Simulation summary

Within r²SCAN+rVV10, HgAgCl4 (P21/c, monoclinic) is found to have an intralayer electron effective mass of 2.0 m₀, an electron DOS effective mass of 5.1 m₀, a CB effective density of states at 300 K of 2.9e+20 per cm³, a splitting between the lowest CB and the next like-spin CB of 3.26 eV, a valence-band hole effective mass of 2.3 m₀ and an in-plane hole effective mass m*h,∥ of 1.5 m₀. AlInSc6 (P4/mmm, tetragonal) was studied in r2SCAN, where its wavelength of the reflectance dip equals 400 nm and its dip reflectance equals 37 %. SrPtSi2 (R-3m) was studied in r2SCAN, where its imaginary part of the interband dielectric function at 0.5 eV equals 19, its imaginary part of the interband dielectric function at 0.75 eV equals 20, its imaginary part of the interband dielectric function at 1 eV equals 17, its imaginary part of the interband dielectric function at 1.25 eV equals 13, its imaginary part of the interband dielectric function at 1.5 eV equals 12 and its imaginary part of the interband dielectric function at 2 eV equals 9.2. Within r²SCAN+rVV10, Tl2SrTa2O7 (C2/m) is found to have an E_above_hull of 0.0 meV atom⁻¹, a cohesive energy (E_coh) of 6.31 eV/atom, a ρ of 9.05 g/cm3 and an E_form (SOC) of -2.669 eV/atom. Cu3MgCa2 (R-3m, rhombohedral) was studied in r2SCAN, where its magnitude of e²qQ/h at the Mg site equals 3.60 MHz, its highest Mg NQR frequency equals 1.08 MHz, its electric field gradient Vzz at Cu equals -2.47 ×10²¹ V/m², its ηQ(Cu) equals 0.81, its magnitude of e²qQ/h at the Cu site equals 13.1 MHz and its highest Cu NQR frequency equals 7.25 MHz. Within r2SCAN, In2PtNi2Sc5 (P4/mbm, tetragonal) is found to have an unscreened plasma energy of the conduction electrons of 2.94 eV, a minimum unscreened plasma energy over polarizations of 2.66 eV, a lowest volume plasmon energy Ep of 12.68 eV, a localized surface plasmon resonance quality factor −ε1/ε2 at 633 nm of 0.04, a fraction of incident sunlight absorbed by an opaque specimen of 42 % and a daylight transmittance of a 10 nm film of 28 %. Within r2SCAN, V3Pb5O12F (P63/m, hexagonal) is found to have an E_above_hull of 0.0 meV atom⁻¹, a cohesive energy (E_coh) of 5.13 eV/atom, a ρ of 6.95 g/cm3 and an E_form (SOC) of -2.041 eV/atom. Within r²SCAN shifted to the HSE06 gap, LiKSiAs2 (C2/m, monoclinic) is found to have a refractive index at 589 nm normal to the bc plane of 2.82, a refractive index at 589 nm for light polarized along b of 2.94 and a refractive index for 589 nm light polarised parallel to the c-axis of 3.16. Within r2SCAN, PaBa2Rb3O6 (C2/m, monoclinic) is found to have a formation energy per atom of -2.73 eV/atom. MnMgRbTe3 (P21/m, monoclinic) was studied in r²SCAN+rVV10, where its effective mass of electrons equals 1.10 m₀. NiMn3Sn2P6O24 (P1, triclinic) was studied in r²SCAN+U, where its effective mass of electrons equals 22.00 m₀. Ga2CuLa8 (C2/m, monoclinic) was studied in r2SCAN, where its plasma energy ħω_p equals 2.17 eV, its RMS Fermi velocity equals 2.50 ×10⁵ m/s, its bulk resistivity × electron mean free path equals 28.0 ×10⁻¹⁶ Ω m², its plasma frequency along the direction where it is lowest equals 1.80 eV, its ωp,max equals 2.33 eV and its ρλ product along the best axis equals 24.3 ×10⁻¹⁶ Ω m². Ca2CoPoO6 (P21/c) was studied in r²SCAN+U shifted to the HSE06 gap, where its static refractive index n(0) equals 2.31, its high-frequency dielectric constant equals 5.35, its refractive index at 589 nm equals 2.70, its static electronic birefringence equals 0.024, its birefringence (λ = 589 nm) equals 0.073 and its lowest photon energy with direct absorption coefficient α_dir ≥ 1 μm⁻¹ equals 1.81 eV. Ga8As7N (F-43m, cubic) was studied in r2SCAN, where its average QTAIM atomic volume of Ga equals 15.7 Å^3, its average QTAIM atomic volume of As equals 27.9 Å^3 and its average QTAIM atomic volume of N equals 17.2 Å^3. Within r2SCAN, Na2CrO4·4H2O (P21/c, monoclinic) is found to have a calculated direct band gap of 3.55 eV. Within r²SCAN+rVV10, In2ScBiS6 (P21/m, monoclinic) is found to have an occupation n_6s per Bi atom of 1.9, an occupied Bi 6s band centre relative to the VBM of -9.86 eV, an occupation n_6p per Bi atom of 2.1, an occupation n_3d per Sc atom of 1.6, an occupation n_5s per In atom of 0.9 and an occupied In 5s band centre relative to the VBM of -6.01 eV. Within r2SCAN, RuTiZr (Cmcm, orthorhombic) is found to have a zirconium 4d density of states at the Fermi energy per eV per zirconium atom of 0.52, a titanium 3d density of states at the Fermi energy per eV per titanium atom of 1.14 and a ruthenium 4d density of states at the Fermi energy per eV per ruthenium atom of 0.28. Na2Pr4O2Cl9 (P21/m) was studied in r2SCAN, where its onset of opposite-spin states below the top of the valence band equals 4.40 eV and its opposite-spin conduction band edge above the CBM equals 0.01 eV. InPt9Ta2 (P4/mmm, tetragonal) was studied in r2SCAN, where its occupation n_5p per In atom equals 2.2 and its occupied In 5p band centre relative to EF equals -5.12 eV. Co5Mg4Te3O18 (C2/c, monoclinic) was studied in r²SCAN+U, where its occupation n_3d per Co atom equals 7.2, its occupied Co 3d band centre relative to the VBM equals -2.50 eV, its occupation n_5s per Te atom equals 0.7, its occupied Te 5s band centre relative to the VBM equals -10.20 eV, its occupation n_5p per Te atom equals 1.2 and its occupied Te 5p band centre relative to the VBM equals -6.26 eV. InSr2Ba2 (I4/mmm, tetragonal) was studied in r2SCAN, where its K/G equals 1.63, its longitudinal acoustic velocity equals 2.59 km s⁻¹, its transverse sound velocity equals 1.50 km s⁻¹, its Debye sound velocity vD equals 1.67 km s⁻¹, its Debye temp. equals 133 K and its κph,min equals 0.22 W/m-K. CuK5Sb2 (R-3m, rhombohedral) was studied in r²SCAN+rVV10, where its E_above_hull equals 4 meV atom⁻¹, its cohesive energy (E_coh) equals 2.27 eV/atom, its ρ equals 2.99 g/cm3 and its E_form (SOC) equals -0.481 eV/atom. Within r²SCAN+rVV10, rock-salt SnSb (Fm-3m, cubic) is found to have a tin 5s density of states at the Fermi energy per eV per tin atom of 0.11, a tin 5p density of states at the Fermi energy per eV per tin atom of 0.24, an antimony 5s density of states at the Fermi energy per eV per antimony atom of 0.032 and an antimony 5p density of states at the Fermi energy per eV per antimony atom of 0.33. PuLi2Se3 (C2/m, monoclinic) was studied in r2SCAN, where its E_above_hull equals 18 meV atom⁻¹, its cohesive energy (E_coh) equals 3.86 eV/atom, its ρ equals 6.02 g/cm3 and its E_form (SOC) equals -1.540 eV/atom. Within r2SCAN, Rh5ZrAs (P4/mmm, tetragonal) is found to have a plasma energy ħω_p of 4.67 eV, an RMS Fermi velocity of 4.51 ×10⁵ m/s, a bulk resistivity × electron mean free path of 11.6 ×10⁻¹⁶ Ω m², a plasma frequency along the direction where it is lowest of 4.45 eV, an ωp,max of 5.08 eV and a ρλ product along the best axis of 9.82 ×10⁻¹⁶ Ω m². IrRhHf2As2 (Pm, monoclinic) was studied in r²SCAN shifted to the HSE06 gap, where its calculated optical absorption onset relative to Eg equals 0.04 eV, its lowest photon energy with direct absorption coefficient α_dir ≥ 10 μm⁻¹ equals 2.08 eV, its linear absorption coefficient (direct transitions, 589 nm) equals 10 per μm and its ideal PCE at 0.5 μm absorber thickness (direct transitions only) equals 16.8 %. orthorhombic AlGdO3 was studied in r2SCAN, where its site-averaged Gd spin moment (incl. induced contributions) equals 7 μ_B. SnLa2O5 (Pnma, orthorhombic) was studied in r2SCAN, where its occupation n_5p per Sn atom equals 0.9, its occupied Sn 5p band centre relative to the VBM equals -3.16 eV, its occupation n_2p per O atom equals 4.9 and its occupied O 2p band centre relative to the VBM equals -1.43 eV. Within HSE06, AlAgTl2Cl6 (P-3m1, trigonal) is found to have a calculated direct band gap of 4.65 eV, a calculated band gap with SOC of 4.33 eV and a calculated direct gap Eg,dir with spin-orbit coupling included of 4.39 eV. Within r²SCAN+rVV10, NpKGeBr6 (P-31c, trigonal) is found to have a volume per atom of 35.4 Å³/atom. AgBaAsS4 (I-4, tetragonal) was studied in r²SCAN+rVV10 shifted to the HSE06 gap, where its refractive index at 589 nm (E ⊥ c) equals 2.53 and its refractive index for 589 nm light polarised parallel to the c-axis equals 2.27. Within r2SCAN, Ni3CoGe4 (Pm, monoclinic) is found to have a Re(ε) at 633 nm of 5.4 and an imaginary part of the dielectric constant at a wavelength of 633 nm of 23.